Simulation summary

Eu2Mg7F18 [P-1] by PBE+U → net magnetic moment μ 0.5 μ_B/atom
MnSbTa [#62] by GGA-PBE → net magnetic moment μ 0.0 μ_B/atom